At the RPBE//rev-vdW-DF2 level, TiCl2* dissociation to TiCl* + Cl* on the (110) face of the γ phase of TiAl, Al-terminated (remark: may include the slab's own magnetism) shows an activation barrier from the adsorbed reactant of 0.88 eV.
At the rev-vdW-DF2 level, dissociation of adsorbed RuH(PF3)4 into Ru(PF3)4* and H* on Al-terminated RuAl(100) (remark: this method missed its lab check; only an estimate, as no saddle converged) shows an activation barrier from the adsorbed reactant of 0.12 eV.
At the optB88-vdW//rev-vdW-DF2 level, dissociation of adsorbed AlHCl2 into AlHCl* and Cl* on Al-terminated Al3Ta(110) (remark: the same calculation in rev-vdW-DF2 missed its lab check; the top lies below the separated reactants or products) shows an activation barrier from the adsorbed reactant of 0.55 eV and an energy of the transition state relative to the gas-phase reactant of -1.59 eV.
At the RPBE//rev-vdW-DF2 level, dissociation of adsorbed CH3CHCH2 into CH3CHCH* and H* on Al-terminated Al3Ti(110) (remark: the reactant is unbound in this method, so this means little) shows an activation barrier from the adsorbed reactant of 0.80 eV.
According to RPBE//rev-vdW-DF2, the reaction Al(N(CH3)2)2(acac)* → Al(N(CH3)2)(acac)* + N(CH3)2* on Al/Ni-terminated NiAl(110) (acac: acetylacetonate) has an activation barrier from the adsorbed reactant of 0.23 eV and an energy of the transition state relative to the gas-phase reactant of 0.15 eV.
According to rev-vdW-DF2, the reaction (CH3)3CNH2* → CH3C(CH3)CH3* + NH2* on Mo/N-terminated β-Mo2N(001) (remark: this method missed its lab check) has an activation barrier from the adsorbed reactant of 1.31 eV and an energy of the transition state relative to the gas-phase reactant of -0.28 eV.
According to r2SCAN+rVV10//rev-vdW-DF2, the reaction AlH(CH2CHCH2)* → Al(CH2CHCH2)* + H* on Al/Rh-terminated RhAl(110) (remark: the same calculation in rev-vdW-DF2 missed its lab check) has an activation barrier from the adsorbed reactant of 0.04 eV.
At the rev-vdW-DF2 level, the reaction CH3C* → CH3* + C* on N-terminated ε-TaN(10-11) (remark: this method missed its lab check) shows an activation barrier from the adsorbed reactant of 1.75 eV.
According to RPBE//rev-vdW-DF2, the reaction Ru(CH3C(CH)CHC(CH2)CH3)* → Ru* + CH3C(CH)CHC(CH2)CH3* on Ru(10-15) (remark: the barrier may be far too high, as the path may not begin at the reactant's lowest pose) has an activation barrier from the adsorbed reactant of 1.47 eV.
At the optB88-vdW//rev-vdW-DF2 level, scission of surface-bound BHOH into surface-bound BH and OH on W(110) (remark: the same calculation in rev-vdW-DF2 missed its lab check) shows an activation barrier from the adsorbed reactant of 0.91 eV.
According to r2SCAN+rVV10//rev-vdW-DF2, CH3C(CH2)N* → CH3C(CH)N* + H* on Mo(321) (remark: the same calculation in rev-vdW-DF2 missed its lab check) has an activation barrier from the adsorbed reactant of 0.52 eV.
At the RPBE//rev-vdW-DF2 level, scission of surface-bound CCHCHCO into surface-bound CHCHC and CO on Rh(111) shows an activation barrier from the adsorbed reactant of 0.68 eV.
At the RPBE//rev-vdW-DF2 level, the reaction Al(iPr-amd)(CH3)2* → Al(iPr-amd)(CH3)* + CH3* on Cu(111) (iPr-amd: N,N'-diisopropylacetamidinate) (remark: the reactant is unbound in this method, so this means little) shows an activation barrier from the adsorbed reactant of 1.46 eV.
At the rev-vdW-DF2 level, CH3N(CH2)CHCN(CH3)CH3* → CH3N(CH)CHCN(CH3)CH3* + H* on Co(0001) (remark: this method missed its lab check) shows an activation barrier from the adsorbed reactant of 0.51 eV.
At the rev-vdW-DF2 level, the reaction cyclo[CH(SiI2)CHCHCHCH]* → cyclo[CH(SiI)CHCHCHCH]* + I* on Si-terminated TiSi(210) (axes b < c < a) (remark: this method missed its lab check) shows an activation barrier from the adsorbed reactant of 0.01 eV.
At the r2SCAN+rVV10//rev-vdW-DF2 level, the reaction Al(C2H5)(EtCp)* → Al(C2H5)* + (EtCp)* on Al/Ir-terminated IrAl(110) (remark: the same calculation in rev-vdW-DF2 missed its lab check) shows an activation barrier from the adsorbed reactant of 0.48 eV.
According to optB88-vdW//rev-vdW-DF2, C2H5* → C2H4* + H* on Si-precovered Co/Si-terminated CoSi(100) (15.4 Si/nm²) (A = 1.17 nm²) (remark: the same calculation in rev-vdW-DF2 missed its lab check on clean surfaces' barriers; the surface itself rearranges; the layer rearranges into a higher form than its reference, and a lower one may exist) has an activation barrier from the adsorbed reactant of 1.69 eV, a reverse activation barrier from the separately adsorbed products of 1.88 eV and an energy of the transition state less that on the clean surface, both relative to the gas of 0.45 eV.
At the RPBE//rev-vdW-DF2 level, the reaction Cu(acac)* → Cu(CH3C(O)CHC(CH2)O)* + H* on Al-terminated θ-CuAl2(001) (acac: acetylacetonate) (remark: the surface itself rearranges) shows an activation barrier from the adsorbed reactant of 1.29 eV.
At the rev-vdW-DF2 level, dissociation of adsorbed CNH2 into CNH* and H* on Si-terminated NbSi2(10-12) (remark: this method missed its lab check; the surface itself rearranges) shows an activation barrier from the adsorbed reactant of 1.02 eV.
According to r2SCAN+rVV10//rev-vdW-DF2, the dissociation of adsorbed OH into adsorbed H and O on Ir(111) (remark: the same calculation in rev-vdW-DF2 missed its lab check) has an activation barrier from the adsorbed reactant of 1.03 eV.
According to rev-vdW-DF2, the NH(a) → H(a) + N(a) dissociation step on the Si-terminated Mo5Si3(110) facet (remark: this method missed its lab check) has an activation barrier from the adsorbed reactant of 1.55 eV.
At the optB88-vdW//rev-vdW-DF2 level, dissociation of adsorbed SiBrI3 into SiBrI2* and I* on Si-terminated Mo3Si(110) (remark: the same calculation in rev-vdW-DF2 missed its lab check; the barrier may be too low, as DFT didn't follow the whole path; it probably has a faster way to split) shows an activation barrier from the adsorbed reactant of 0.16 eV and an energy of the transition state relative to the gas-phase reactant of -2.33 eV.
According to optB88-vdW//rev-vdW-DF2, the formation of SiBr2CH3* and an adsorbed bromine atom from SiBr3CH3* on silicon-terminated C49-type TiSi2(021) (Miller indices for a < c < b) (remark: the same calculation in rev-vdW-DF2 missed its lab check) has an activation barrier from the adsorbed reactant of 0.52 eV and an energy of the transition state relative to the gas-phase reactant of -0.05 eV.
At the r2SCAN+rVV10//rev-vdW-DF2 level, the surface reaction CH3N* → CH2N* + H* on the Si-terminated MnP-type RhSi(011) surface (axes b < a < c) (remark: the same calculation in rev-vdW-DF2 missed its lab check) shows an activation barrier from the adsorbed reactant of 0.39 eV.